Formula; Symmetry; System; Method; Remark; Result
Mo2FeGaN; P4/mmm; on the lattice of Cr2FeGaN; PBEsol+DMFT; doubtful: a control may not isolate what it is meant to, or may not be quite as described; "maximum dynamically screened moment of a d shell in the paramagnetic state 1.309 μ_B; maximum short-time (τ = 0) d-shell moment 2.034 μ_B"
cubic VGa4; Im-3m, cubic; at the lattice parameters of MnGa4; r2SCAN; -; "mean density of states in a window of roughly ±0.4 eV centred on EF 0.580 states/eV per atom; electron spin polarization in an energy window around EF -12.91 %; highest spin magnetic moment among all atomic sites 0.599 μ_B"
orthorhombic CoCu4Ti7; Cmm2, orthorhombic; -; EAM (force field); -; V/N 15.2 Å^3/atom
tetragonal PbBiSe2F; P4/nmm, tetragonal; -; PBEsol; -; formation enthalpy -0.97 eV atom⁻¹
V8CrFe3; C2/m; on the lattice of V8CrW3; r2SCAN; doubtful: the cells may be in different spin or electronic states, so their differences needn't come from the stated change; "mean density of states in a window of roughly ±0.4 eV centred on EF 1.059 states/eV per atom; electron spin polarization in an energy window around EF 23.20 %; highest spin magnetic moment among all atomic sites 2.390 μ_B"
cubic RuZn7; Fm-3m, cubic; under uniaxial strain of +2% in the [001] direction; PBEsol; doubtful; ΔE vs. the undeformed cell 2.017 meV/atom
hexagonal MgYAg2; P63/mmc, hexagonal; -; HSE06; doubtful: it includes the strain energy of another functional's geometry; formation enthalpy -0.30 eV atom⁻¹
Sc2S2Te; Immm; +3% biaxial strain in the (001) plane; PBEsol; -; theoretical energy gap 0.72 eV
CoCu3Al6; P3m1; -; SCAN; doubtful: it includes the strain energy of another functional's geometry; formation enthalpy -0.39 eV atom⁻¹
MgHg2Zn3Te6; P3m1; -; WC; doubtful: it includes the strain energy of another functional's geometry; formation enthalpy -0.36 eV atom⁻¹
SrCu2O3; Pmmn; at 10 GPa; HSE06; -; mean density of states in a window of roughly ±0.4 eV centred on EF 0.197 states/eV per atom
orthorhombic VMo4Sn; Cmmm, orthorhombic; under 3 GPa pressure; r2SCAN; -; "longest center-to-vertex distance in the Mo coordination polyhedron 3.263 Å; relative volume change -1.288 %"
triclinic BeZnSiGeAs4; P1, triclinic; -; r2SCAN; -; "orientationally averaged effective hole mass (harmonic average) 0.198 m₀; E − E(I-4 ordering) -2.541 meV/atom"
tetragonal La5InSe4; I4/m, tetragonal; under uniaxial strain of +2% in the [110] direction; PET-OMat-S (machine-learned potential); -; V/N 30.1 Å^3/atom
monoclinic C12H10S2; P21/c, monoclinic; -; BEEF-vdW; doubtful: it includes the strain energy of another functional's geometry; formation enthalpy 0.10 eV atom⁻¹
hexagonal Mn2N; P63/mmc, hexagonal; -; revTPSS; -; mean density of states in a window of roughly ±0.2 eV centred on EF 0.873 states/eV per atom